Calculated properties

| Formula | System | Functional | Remark | Core-level Hf 4f7/2 binding-energy shift (relative to Hf bonded to 4 N in gaseous Hf(NMe2)4) [eV] |
|---|---|---|---|---|
| amorphous HfO2 with 6.7 F per nm² | Hf atom (bonded to 4 N, and to F of the surface) of intact adsorbed Hf(NMe2)4, coverage 0.84 per nm² | PBEsol ΔSCF on r²SCAN+rVV10 geometries | not checked against measurements; one small patch, and a learned potential made the glass; the surface is metastable, as it has a lower form; less sure for a transition metal in a compound | 1.39 |